Computed values

We ran PBE on tetragonal Ru3NbTa2 (space group P4/mmm, #123) and found that its electronic density of states near the Fermi level (within about 0.2 eV) is 0.745 states/eV per atom.

When monoclinic VFeSi2 (space group P21, #4) is calculated with LDA, the electronic density of states near the Fermi level (within about 0.2 eV) is 0.819 states/eV per atom.

We ran PBE on rhombohedral CrTiC2 (space group R-3m, #166) (remark: doubtful) and found that its electronic density of states near the Fermi level (within about 0.2 eV) is 0.505 states/eV per atom, its average Fermi velocity is 2.766 10⁵ m/s, its shear modulus (VRH average) is 196.8 GPa, its VRH Young's modulus is 480.7 GPa, its elastic constant C11 is 537.6 GPa and its elastic constant C12 is 161.6 GPa.

When B2 CoFe(1 1 0) surface (space group Pm-3m, #221) (8.0-Å-thick slab) is calculated with PBE, the electronic density of states near the Fermi level (within about 0.2 eV) is 0.638 states/eV per atom, the spin polarisation of the electronic states near the Fermi level is -60.85 % and the largest atomic spin magnetic moment is 2.916 μ_B.

We ran revPBE+D3(BJ) on cubic CuLi2Ge (space group F-43m, #216) and found that its electronic density of states near the Fermi level (within about 0.2 eV) is 0.266 states/eV per atom and its average Fermi velocity is 9.172 10⁵ m/s.

When a sheet of Fe2AsI (space group P4mm) (1 layer) is calculated with LDA, the electronic density of states near the Fermi level (within about 0.2 eV) is 0.583 states/eV per atom, the spin polarisation of the electronic states near the Fermi level is 6.61 % and the largest atomic spin magnetic moment is 2.237 μ_B.

When a (001) film of NbTa2Ge4Si2 (film thickness ~13 Å, plane indexed on the ordered lattice) is calculated with LDA, the electronic density of states near the Fermi level (within about 0.2 eV) is 0.682 states/eV per atom.

We ran PBE on orthorhombic NbTiSi4(0 1 0) surface (space group Amm2, #38) (7.0-Å-thick slab) and found that its electronic density of states near the Fermi level (within about 0.2 eV) is 0.500 states/eV per atom.

When L12 FePd3 is calculated with LDA (VWN), the electronic density of states near the Fermi level (within about 0.2 eV) is 1.033 states/eV per atom, the average Fermi velocity is 2.795 10⁵ m/s, the spin polarisation of the electronic states near the Fermi level is -48.21 % and the largest atomic spin magnetic moment is 3.222 μ_B. In experiments on it, the ordered moment is 2.86 μB (for Fe, ordered alloy, neutron diffraction).

We ran r²SCAN on the (100) surface of Sc2Ni2Sn (space group P4/mbm) (10.5 Å film) and found that its electronic density of states near the Fermi level (within about 0.2 eV) is 0.494 states/eV per atom.

We ran PBE on orthorhombic Si2CGe (space group Pmn21, #31) and found that its electronic density of states near the Fermi level (within about 0.2 eV) is 0.112 states/eV per atom.

When a sheet of monoclinic MoSnS4 (space group Cm, #8) (1 ML) is calculated with LDA, the electronic density of states near the Fermi level (within about 0.2 eV) is 0.317 states/eV per atom.

We ran PBEsol on orthorhombic NbTiO4(1 0 0) surface (space group Cmmm, #65) (6.6-Å-thick slab) and found that its electronic density of states near the Fermi level (within about 0.2 eV) is 0.451 states/eV per atom.

When orthorhombic MoWNb(0 1 0) surface (space group Fmm2, #42) (11.3-Å-thick slab) is calculated with PBEsol, the electronic density of states near the Fermi level (within about 0.2 eV) is 0.714 states/eV per atom.

We ran PBEsol on rhombohedral CdLiO2(11-20) surface (space group R-3m, #166) (4.8-Å-thick slab) and found that its electronic density of states near the Fermi level (within about 0.2 eV) is 0.845 states/eV per atom.

We ran PBE on B20 MnSi(0 0 1) surface (4.5-Å-thick slab) and found that its electronic density of states near the Fermi level (within about 0.2 eV) is 0.629 states/eV per atom, its spin polarisation of the electronic states near the Fermi level is -22.94 % and its largest atomic spin magnetic moment is 2.770 μ_B.

We ran PBE on rhombohedral Ca2N(11-20) surface (space group R-3m, #166) (3.6-Å-thick slab) and found that its electronic density of states near the Fermi level (within about 0.2 eV) is 0.398 states/eV per atom.

We ran PBE+D3(BJ) on a sheet of 4Hb-TaSe2 (space group P63/mmc) (1 layer) and found that its electronic density of states near the Fermi level (within about 0.2 eV) is 0.609 states/eV per atom.

We ran PBE on monoclinic ordered PdTe0.5S1.5(0 0 1) surface (space group P21, #4) (12.4-Å-thick slab) (remark: doubtful: the cells may differ in a second way, such as a distortion that only some of them made, so their differences needn't come from the stated change) and found that its electronic density of states near the Fermi level (within about 0.2 eV) is 0.283 states/eV per atom.

We ran rev-vdW-DF2 on tetragonal Ni2LuB2C (space group I4/mmm, #139) and found that its electronic density of states near the Fermi level (within about 0.2 eV) is 0.490 states/eV per atom.

When trigonal Ge3Si2C (space group P3m1, #156) is calculated with PBE+D3, the electronic density of states near the Fermi level (within about 0.2 eV) is 0.077 states/eV per atom.

We ran PBEsol on TiSi2-type TiGe2(0 0 1) surface (4.4-Å-thick slab) and found that its electronic density of states near the Fermi level (within about 0.2 eV) is 0.755 states/eV per atom.

When a sheet of monoclinic ReMoS4 (space group Cm, #8) (2-layer slab) is calculated with MS2, the electronic density of states near the Fermi level (within about 0.2 eV) is 0.449 states/eV per atom.

When the (110) surface of Si2SnGe (space group P4/mmm) (13.6 Å film) is calculated with r²SCAN (remark: doubtful), the electronic density of states near the Fermi level (within about 0.2 eV) is 0.517 states/eV per atom.